Calculated properties

[revPBE] BaSrTi2O6 (space group P4/mmm), +1.2% biaxial strain in the (100) plane: energy relative to the unstrained structure = 3.453 meV atom⁻¹, average of the two in-plane principal stresses (tension taken as positive) = 3.465 GPa
[AM05] HfVO4 (space group Cmmm), +3% biaxial strain in the (001) plane: electronic density of states near the Fermi level (within about 0.2 eV) = 0.631 states/eV per atom, degree of spin polarisation around EF = 100 %, maximum local spin moment = 0.999 Bohr magnetons
[GW (G₀W₀@LDA)] cubic CsI, -3.6% biaxial strain in the (110) plane: theoretical Eg = 5.49 eV; vs experimental value: unstrained CsI (Pm-3m): band gap 6.0 eV
[GGA-PBE] GaZrTaO6 (space group P42nm), at 7.5 GPa: conduction-band effective mass = 0.88 m_0